First-principles data

Calculations on Lu2Au2In (space group P4/mbm, No. 127) with LAK (remark: not checked against measurements; the lattice has imaginary phonons at 295 K in one or more functionals) yield a Fermi surface area (both spin channels included) of 18.8 Å⁻², an average carrier speed at the Fermi level of 6.44 ×10⁵ m/s and a density of states at the Fermi level of 0.471 states/(eV atom).